Simulation summary

crystal, case, functional, remark, result
"freestanding (011)-oriented HfO2 thin film 8 cation layers thick, cut from the ferroelectric orthorhombic Pca2_1 phase", "peroxide-type oxygen adsorption on both sides, 3 O per side per 37 Å² cell, polar c-axis", r²SCAN+rVV10, not checked against measurements, "distance between cation planes 7 and 8, counting from the positively polarised side 1.634 angstrom"
unsupported 8-cation-layer ZrO2 (100) slab cleaved from the tetragonal P42/nmc phase, "both surfaces with 3 × (2 F in place of one O) per 37 Å² cell each, indexed to a 3.6 Å × 3.6 Å × 5.2 Å cell", r²SCAN+rVV10, not checked against measurements; it may have no barrier to the lower form; only metastable, cation layer 7–8 spacing (numbering from the higher-E_vac side) 1.719 angstrom
"freestanding (111)-oriented Hf0.5Zr0.5O2 thin film 8 cation layers thick, cut from the ferroelectric orthorhombic Pca2_1 phase", "polar axis c, Hf and Zr in alternate planes, in-plane lattice relaxed, with areas as cut, bare", r²SCAN+rVV10, not checked against measurements, "distance between cation planes 7 and 8, counting from the positively polarised side 2.970 angstrom"